formula  space group  functional  elastic Debye temperature [K]
Al₂NP  Pmn2₁, No. 31  GGA-PBEsol  578.4
RbKSe  P4₂/mmc, No. 131  GGA-PBEsol  157.1
TaNi  P4/nmm, No. 129  GGA-PBEsol  343.1
BeIn₂SiN₄  I4̄2m, No. 121  GGA-PBEsol  561.8
ordered Mg₀.₅Cd₀.₂₅Zn₀.₂₅S  I4̄2m, No. 121  HSE  313.9
ordered In₀.₅Al₀.₅Se  P1̄, No. 2  r²SCAN  163.2
SrZnSi₂N₄  I4̄, No. 82  GGA-PBEsol  548.4
TiAuGa₂  P4/mmm, No. 123  GGA-PBEsol  305.8
Cs₂K₂ZnP₂  R3̄m, No. 166  GGA-PBEsol  159.5
Cs₃H₂F  P3̄m1, No. 164  GGA-PBEsol  156.1
HfMoGa  I4mm, No. 107  GGA-PBEsol  324.0
Mo₂RuNi  I4/mmm, No. 139  GGA-PBEsol  490.2
half-Heusler MgPtSn  -  GGA-PBEsol  237.6
Sr5MgSe4S2  C2/m  PET-MAD-S 1.6 (machine-learned potential)  299.7
Mg2HgZn3S6  P3m1  GGA-PBEsol  285.6
InAsO₄  Cmcm, No. 63  PET-OMAD-S (machine-learned potential)  388.8
Cs₂TeN₂  R3̄m, No. 166  AM05  128.9
CaCu2Sn2  C2/m  HSE  266.2
IrSnTe  P2₁/c, No. 14  GGA-PBEsol  298.7
Sr₂PdH₄  I4/mmm, No. 139  HSE  286.5
Na₂YBiTe₄  P2/m, No. 10  PET-MAD-S 1.6 (machine-learned potential)  188.7
ZrPb2  Cmcm  GGA-PBEsol  201.5
Mg₃BeS₂Se₂  R3m, No. 160  GGA-PBEsol  279.1
CsNaCdS₂  I4̄m2, No. 119  GGA-PBEsol  193.8